crystal, space group, case, functional, theoretical minimum direct band gap [eV], experiment
ScNaSSe, "R3m, no. 160", in the unit cell of ScAgSSe, r2SCANh, 3.297, -
PbS, "P21/m, no. 11", -, HSE06 hybrid DFT, 1.566, "PbS (rocksalt, Fm-3m): smallest direct gap = 0.41 eV (300 K)"
Ca2LaNbO6, "R3, no. 146", -2% (0001) biaxial strain, DFT (PBEsol), 3.838, -
CsBe4As3, P4/mmm, -, PBE0, 2.083, -